DFT results

formula  symmetry  system  functional  remark  result
MoSn2  I4/mcm  -  DFT-PBEsol  doubtful  Drude plasma energy (along c) 2.766 eV; resistivity times mean free path, ρλ (along c) 27.62 10⁻¹⁶ Ω m²
YTaGa  P4/nmm, No. 129  -  DFT-PBEsol  doubtful  Drude plasma energy (along c) 1.665 eV
BaPdNiAl  R3m, No. 160  -  DFT-r2SCAN  doubtful  Drude plasma energy (along c) 2.142 eV
CaPdN  P42/mmc, No. 131  on the lattice of CaNiN  DFT-PBEsol  doubtful: two programs disagree under PBEsol  Drude plasma energy (along c) 0.975 eV; resistivity times mean free path, ρλ (along c) 311.1 10⁻¹⁶ Ω m²